Calculated properties

We ran MACE-MPA-0 (machine-learned potential) on Cd3SSeTe [Imm2] and found that its Voigt–Reuss–Hill shear modulus is 13.75 GPa, its Young's modulus (Voigt–Reuss–Hill average) is 37.08 GPa, its ν (Hill average) is 0.348, its longitudinal sound speed in the polycrystalline material is 3.380 km/s, its polycrystalline transverse sound velocity is 1.630 km/s and its Debye characteristic temperature from elastic data is 174.0 K.